{"compound": "CsRbCu2TiSnO6(001) surface", "space_group": "P21/m", "method": "HSE06, as a correction to r2SCAN+rVV10", "ionization potential from the HSE06 hybrid functional [eV]": 3.17, "HSE06 electron affinity of the most stable surface [eV]": 0.65}
{"compound": "Ti2TcFe", "space_group": "P4/mmm", "system": "nonmagnetic calculation", "method": "r²SCAN", "ΔHf [eV per atom]": -0.36}
{"compound": "BaSc2Te4", "space_group": "Cmcm", "system": "(110) surface", "method": "r²SCAN", "γ_surf [J/m²]": 0.38}
{"compound": "Cu2Te3(111) surface", "space_group": "C2/m", "method": "r2SCAN+rVV10", "E_vac − EF [eV]": 4.83}
{"compound": "cubic Zn3N2", "method": "r2SCAN, with faces that a learned potential relaxed and DFT didn't", "E_form of a 5 nm particle from MLFF-relaxed slabs not re-relaxed in DFT [eV per atom]": 0.074}
{"compound": "OsSeS", "space_group": "P213", "method": "r²SCAN", "ΔHf [eV per atom]": -0.36}
{"compound": "PaV2Ge2C", "space_group": "P4/mmm", "method": "r²SCAN", "bulk modulus B0 [GPa]": 180}
{"compound": "Y5O4", "space_group": "P63/mmc", "method": "r²SCAN", "G [GPa]": 37, "modulus of elasticity [GPa]": 95}